{"compound": "chlorinated monoclinic HfO2(-111), with 9.2 Cl per nm²", "system": "ligand transfer Cl* + Sn(acac)2 → acac* + SnCl(acac), which hands acac to a top Hf atom (originally bonded to 4 O and 3 Cl), 1.31 nm² cell", "method": "RPBE//r2SCAN+rVV10", "remark": "r2SCAN+rVV10 missed its lab check on barriers; a lower path may exist; includes the strain of a crowded layer; the saddle may be that of another motion", "activation barrier (from the adsorbed state) [eV]": 2.31, "transition-state energy (relative to the separated reactants) [eV]": 2.85, "overall barrier (largest rise from any state to a later one, desorption included) [eV]": 2.85}
{"compound": "hydrogen interstitial (H_i) in a-In-Ga-Zn-O with In:Ga:Zn = 1:3:2", "system": "168-atom model no. 1", "method": "HSE06 + transition-state theory with r2SCAN prefactors", "remark": "a learned potential made the glass; the activation energy is too high, to judge by measurements", "activation energy of the defect's diffusivity (charge +1, 100 to 400 °C) [eV]": 1.39, "log10 of the diffusivity's Arrhenius prefactor in cm²/s (charge +1, 100 to 400 °C)": -1.0}
{"compound": "gaseous GaMe2(OCH2CF3)", "system": "name: dimethyl(2,2,2-trifluoroethoxo)gallium", "method": "r2SCAN-D4//ωB97X-D3(BJ)", "remark": "not checked against measurements", "vertical ionization energy [eV]": 9.52, "adiabatic ionization energy [eV]": 8.76, "adiabatic electron affinity [eV]": 0.45, "anion vertical detachment energy [eV]": 1.48}
{"compound": "anatase TiO₂ supercell of 16 formula units containing 1 substitutional Be (Ti site) and 1 interstitial Be", "system": "energetically preferred among sampled configurations, mechanically free, P1 structure, axes a ≤ b of the anatase parent cell", "method": "PBEsol on r2SCAN+rVV10 geometries", "remark": "this method missed its lab check", "optical permittivity along a": 6.12, "optical permittivity along b": 6.51, "optical permittivity along c": 5.90}
{"compound": "Al₄Ca", "space_group": "I4/mmm, tetragonal", "method": "RPBE", "lattice constant a [Å]": 4.3897, "lattice constant c [Å]": 11.3197, "expt.": "a = 4.353, c = 11.07 Å (D1_3)"}
{"compound": "surface reaction Al(N(CH₃)₂)2(ads) + CuCl(ads) → Al(N(CH₃)₂)2Cl(ads) + Cu(ads) on θ-CuAl₂(001) with Al termination", "method": "optB88-vdW//rev-vdW-DF2", "remark": "the same calculation in rev-vdW-DF2 missed its lab check; the barrier may be too low, as DFT didn't follow the whole path", "activation barrier from the separately adsorbed reactants [eV]": 0.62}
{"compound": "interface-adjacent O vacancy in the Al₂O₃/In₀.₅Ga₀.₅As(001) heterostructure with a cation-terminated In₀.₅Ga₀.₅As surface", "system": "1.0 Å into the amorphous Al2O3 from interface 1, the upper cation-terminated (001) face of In0.5Ga0.5As against Al2O3, total charge +1, reaction: H in the O vacancy → the vacancy + H on a nearby anion", "method": "r2SCAN", "remark": "one path at one site in one model; only H's modes are counted; not checked against measurements", "zero-point correction to the forward barrier (with hydrogen) [eV]": -0.074, "zero-point correction to the forward barrier (with deuterium) [eV]": -0.052, "zero-point correction to the reverse barrier (with hydrogen) [eV]": -0.139, "zero-point correction to the reverse barrier (with deuterium) [eV]": -0.099, "zero-point correction to the reaction energy (with hydrogen) [eV]": 0.065, "zero-point correction to the reaction energy (with deuterium) [eV]": 0.046}
{"compound": "appearance of Cl⁺ from gaseous SeOCl₂ under electron impact (co-products: SeOCl + 2 e⁻)", "method": "CCSD(T)//ωB97X-D3(BJ)", "remark": "not checked against measurements", "thermochemical threshold energy at 0 K [eV]": 15.10}
{"compound": "alpha-quartz SiO2", "space_group": "P3221", "system": "C on Si's site next to Ge on Si's site, charge 0, C1 symmetry, local vibrational mode: the 2nd highest of 5, in a phonon gap", "method": "r2SCAN", "remark": "its lab check passed, but had no case like this", "isotope shift of the harmonic wavenumber (¹³C in place of ¹²C at the defect's C) [cm-1]": -16.3}
{"compound": "InGaZnO4", "space_group": "P2/m", "system": "Mg on Zn's site next to interstitial O, Ga and Zn ordered in rows, charge -2", "method": "r2SCAN", "remark": "such values missed their lab check, which had only other elements", "initial-state Ga 2p binding-energy shift from the perfect crystal (one atom 2.3 Å from the defect's centre) [eV]": -0.97, "initial-state Zn 2p binding-energy shift from the perfect crystal (one atom 2.3 Å from the defect's centre) [eV]": -0.86, "initial-state Zn 2p binding-energy shift from the perfect crystal (one atom 2.5 Å from the defect's centre) [eV]": -0.77, "initial-state Ga 2p binding-energy shift from the perfect crystal (one atom 2.7 Å from the defect's centre) [eV]": -0.75, "initial-state Zn 2p binding-energy shift from the perfect crystal (one atom 3.2 Å from the defect's centre) [eV]": -0.89, "initial-state Ga 2p binding-energy shift from the perfect crystal (one atom 3.6 Å from the defect's centre) [eV]": -0.78}
{"compound": "Pt₅SiSb", "space_group": "P4/mmm, tetragonal", "system": "r²SCAN geometry", "method": "LAK + Boltzmann transport with a constant mean free path", "remark": "the same calculation in r2SCAN missed its lab check", "apparent carrier density from the size of the mean Hall coefficient at 295 K [×10²² cm⁻³]": 2.60, "Hall mobility at 295 K per nm of mean free path [cm²/(V s)]": 1.48}
{"compound": "an N dangling bond (backed by two Si) near the interface of Si3N4 on the polar faces of Al0.25Ga0.75N", "system": "5.5 Å into the amorphous Si3N4 from interface 1, the metal face, (0001), of Al0.25Ga0.75N against Si3N4, total charge 0, reaction: N• + H2 → N-H + H", "method": "HSE06", "remark": "one path at one site in one model; an end point may not be fully relaxed; more than one step, with one saddle converged; not checked against measurements", "energy of the transition state relative to the neutral dangling bond alone and H2 in the gas [eV]": 1.18}
{"compound": "zinc-blende GaAs", "space_group": "F-43m, cubic", "system": "point defect Siᵢ, at the global minimum of its migration energy profile", "method": "HSE06", "remark": "the same calculation in r2SCAN missed its lab check", "relaxation volume (charge +2, Fermi level at the valence band top) [Å³]": 19.5, "relaxation volume (charge +2, Fermi level at the conduction band bottom) [Å³]": 57.0}
{"compound": "the reaction Mo((CH3)3CN)* → Mo* + (CH3)3CN* on Mo(110) precovered with 10.7 O per nm²", "system": "1.12 nm² cell", "method": "rev-vdW-DF2", "remark": "this method missed its lab check on clean surfaces' barriers; the layer rearranges into a higher form than its reference, and a lower one may exist; the layer has a lower arrangement that the search missed; no saddle, and the path may rise further", "energy of the proposed path's top above the adsorbed reactant [eV]": 0.30}
{"compound": "appearance of I⁺ from gaseous MoCl₄I under electron impact (co-products: MoCl₄ + 2 e⁻)", "method": "ωB97M-V//ωB97X-D3(BJ)", "remark": "not checked against measurements; includes a large, rough spin-orbit shift", "thermochemical threshold energy at 0 K [eV]": 10.67}
{"compound": "a bilayer of WSSe (S-W-Se from the bottom) with its upper layer shifted 5/6 of the cell's long diagonal from AbA AbA stacking", "system": "sites lettered from the bottom, anions in capitals, AbA BcB is at 1/3", "method": "r2SCAN+rVV10", "remark": "not checked against measurements", "energy relative to AbA BcB stacking [meV per unit cell]": 45.07, "interlayer spacing between the facing atomic planes [Å]": 3.548, "electrostatic potential step (vacuum above minus below) [mV]": 1387.1}
{"compound": "HCN adsorbed on the W (110) facet", "method": "optB88-vdW//rev-vdW-DF2", "remark": "the same calculation in rev-vdW-DF2 missed its lab check", "adsorption energy (negative if bound) [eV]": -3.44, "formation energy (against CH4(g), NH3(g) and H2(g)) [eV]": -0.34}
{"compound": "O vacancy near the interface of Hf₀.₅Zr₀.₅O₂/SiO₂ on Si(001)", "system": "0.1 Å deep in a-SiO₂ from interface 1 with the top (001) surface of Si, 2-fold Si-coordinated site", "method": "HSE06", "remark": "one site in one model; shallow levels aren't counted", "stable charge across the gap of Si [e]": 0.00}
{"compound": "4H-SiC(000-1) with bilayer-height steps and H termination away from the reaction site", "system": "reaction SiCl3CH3(g) → SiCl2CH3* + Cl* (dissociative adsorption) at two neighbouring atoms of a step's edge (bare Si and bare Si), 2.62 nm² supercell", "method": "r2SCAN+rVV10", "remark": "not checked against measurements; a structure isn't fully relaxed; its electronic state is in doubt", "adsorption energy before reaction (negative if bound) [eV]": -0.42, "reaction energy (from the separated reactants to the product) [eV]": -2.80}
{"compound": "AlSb", "space_group": "F-43m, cubic", "system": "laterally shifted antiphase boundary on (110), rigidly shifted along the boundary plane from the ideal structure, periodicity 31 Å", "method": "TASK on r2SCAN geometries", "remark": "not checked against measurements", "computed band gap narrowing [eV]": 0.287, "valence band edge relative to the perfect crystal's [eV]": 0.209, "conduction band edge relative to the perfect crystal's [eV]": -0.077}
{"compound": "amorphous multicomponent oxide with In, Ga and Zn cations in a mole ratio of 1:2:1", "system": "O atom (bonded to 3 Ga; 3.01 Å from the defect) at interstitial H (charge -1; as H on metal; nearest metals Ga at 1.5 Å, Ga at 2.7 Å, In at 2.8 Å, Ga at 3.0 Å and Ga at 3.0 Å)", "method": "LAK on r2SCAN geometries", "remark": "such values missed their lab check; a learned potential made the glass; usually not the lowest form at this charge; includes a lasting rearrangement of the glass", "quadrupole coupling C_Q of ¹⁷O [MHz]": 5.56}
{"compound": "B31 NiSi", "system": "point defect Fe_Ni", "method": "RPBE", "remark": "not checked against measurements", "lowest principal value of the elastic dipole (positive if it expands the crystal) [eV]": -2.5, "middle principal value of the elastic dipole (positive if it expands the crystal) [eV]": -1.8, "highest principal value of the elastic dipole (positive if it expands the crystal) [eV]": 1.5}
{"compound": "MgRh₆As₄", "space_group": "P-6m2, hexagonal", "system": "r²SCAN geometry", "method": "LAK", "ballistic conductance per area (across the (0001) plane) [×10¹⁵ S/m²]": 0.335, "ballistic conductance per area (across the (10-10) plane) [×10¹⁵ S/m²]": 0.322, "ballistic conductance per area (across the (11-20) plane) [×10¹⁵ S/m²]": 0.327, "ballistic conductance per area (across the (10-11) plane) [×10¹⁵ S/m²]": 0.337}
{"compound": "reaction Co(tmeda)* → Co* + tmeda* on Si-terminated CoSi2(111) precovered with 16.1 Si per nm²", "system": "1.12 nm² cell, tmeda: tetramethylethylenediamine", "method": "harmonic transition-state theory on optB88-vdW//rev-vdW-DF2", "remark": "the same calculation in rev-vdW-DF2 missed its lab check on clean surfaces' barriers", "log10 of the forward rate constant in s⁻¹ (200 °C)": 4.5, "log10 of the forward rate constant in s⁻¹ (300 °C)": 6.3, "log10 of the forward rate constant in s⁻¹ (400 °C)": 7.5, "log10 of the backward rate constant in s⁻¹ (300 °C, per site at unit coverages)": 12.9}